Simulation summary

[GGA-PBEsol] intermetallic Au₆InSn₂ [C2/m]: density of states within about 0.2 eV of the Fermi energy = 0.354 states/eV per atom
[r²SCAN] intermetallic TiAlMo₅ [Fmm2], at 3 GPa: density of states within about 0.2 eV of the Fermi energy = 0.666 states/eV per atom
[GGA-PBEsol] USi₂ (uranium silicide) [P6/mmm] (remark: doubtful: the cell's symmetry or starting geometry may have kept it from a lower structure): density of states within about 0.2 eV of the Fermi energy = 1.179 states/eV per atom, mean Fermi speed = 3.074 10⁵ m/s
[OFR2] intermetallic FeRhPdGa [F-43m]: density of states within about 0.2 eV of the Fermi energy = 0.802 states/eV per atom, mean Fermi speed = 2.577 10⁵ m/s, DOS spin polarization near EF = -59.49 %, largest local magnetic moment (spin contribution) = 3.043 Bohr magnetons
[rVV10] intermetallic RuPtAgAl [F-43m] (remark: doubtful: the average over energy may be far from the value at the Fermi level itself, and can even change the other way): density of states within about 0.2 eV of the Fermi energy = 1.103 states/eV per atom
[r2SCAN+D3(BJ)] NiSe₂ (nickel selenide) [P6₃mc]: density of states within about 0.2 eV of the Fermi energy = 0.412 states/eV per atom, arithmetic mean of the Voigt and Reuss shear moduli = 22.43 GPa, aggregate Young's modulus Y (VRH) = 59.78 GPa, second-order elastic constant C11 = 160.2 GPa, second-order elastic constant C12 = 63.48 GPa, second-order elastic constant C13 = 28.48 GPa
[WC] intermetallic PdCu₂In₂ [R-3m]: density of states within about 0.2 eV of the Fermi energy = 0.265 states/eV per atom
[LDA] intermetallic MgCdPt₄Ga₂ [Cmmm]: density of states within about 0.2 eV of the Fermi energy = 0.261 states/eV per atom
[r²SCAN] intermetallic HfNbIr₆ [Fm-3m]: density of states within about 0.2 eV of the Fermi energy = 0.483 states/eV per atom
[rev-vdW-DF2] SnSe₂ (tin selenide) [P6₃/mmc]: density of states within about 0.2 eV of the Fermi energy = 0.437 states/eV per atom, E − E(P21/c) = 111.3 meV per atom
[r²SCAN] Mn3Si [Fm-3m], +1% biaxial strain in the (001) plane: density of states within about 0.2 eV of the Fermi energy = 0.576 states/eV per atom, mean Fermi speed = 2.606 10⁵ m/s, DOS spin polarization near EF = 58.71 %, largest local magnetic moment (spin contribution) = 2.886 Bohr magnetons; vs experimental value: unstrained Mn3Si (Heusler type, Fm-3m): ordered moment = 0.2 μB (for Mn, Mn II site, approximate)
[HSE06] As2Sb2Te3 [R-3m] (remark: doubtful): density of states within about 0.2 eV of the Fermi energy = 0.086 states/eV per atom
[vdW-DF-cx] intermetallic Hf₄Ni₃Zn [P4/mmm]: density of states within about 0.2 eV of the Fermi energy = 0.761 states/eV per atom
[LDA (VWN)] Hf5AlRh4 [P4/mmm], at 6 GPa: density of states within about 0.2 eV of the Fermi energy = 0.786 states/eV per atom
[WC] intermetallic VIrRhCo [Pmmm], at 2 GPa: density of states within about 0.2 eV of the Fermi energy = 0.621 states/eV per atom, mean Fermi speed = 4.099 10⁵ m/s
[r²SCAN] intermetallic PtNi₇ [P-6m2], +1.5% uniaxial strain along [11-20], other dimensions held: density of states within about 0.2 eV of the Fermi energy = 1.506 states/eV per atom, DOS spin polarization near EF = -79.91 %, largest local magnetic moment (spin contribution) = 0.783 Bohr magnetons